First-principles data

Compound, Symmetry, Method, Result
Mg₅Bi₂Te₂, "P4₂/nmc, tetragonal", HSE06, computed band gap 1.2 eV
CuZn₂GaTe₄, "I4̄, tetragonal", "an optimally tuned hybrid (PBE-based, with a spin-orbit correction)", "computed excess of the least direct gap over the band gap, by the optimally tuned hybrid 0.00 eV"
Sc3NiPd2, P4/mmm, r2SCAN, bulk modulus 119 GPa
ZnNiF₆, "R3̄, rhombohedral", r2SCAN, electronic permittivity by r2SCAN 4.19